DFT results

At the r²SCAN on HSE06 geometries level, the Zr–vacancy complex (Zr_Al–V_Al) in wurtzite aluminium nitride (charge -1, spin 1/2, about C1 symmetry) shows a total spin population on the Al atoms of 0.01 electrons, a total spin population on the N atoms of 0.99 electrons and a total spin population on the Zr atoms of 0.00 electrons.